At the DFT-LDA level, the Y2Mo2Ge2C(100) surface [C2/m] (9.2 Å slab) (remark: doubtful: it includes the strain energy of another functional's geometry) shows a surface energy of 2.56 J m⁻².
According to r2SCAN meta-GGA, a substitutional Ti impurity at the Ta site (Ti_Ta) in TaNb2VN4 [Pmm2] (1/4 substitution) has a lattice constant a of 2.906 Å, a length of lattice vector b of 5.623 Å, a lattice parameter c of 5.017 Å, an average nearest-neighbor distance at the 6-coordinate dopant site of 2.168 Å and a ΔV/V (per-atom volumes) of -0.721 %.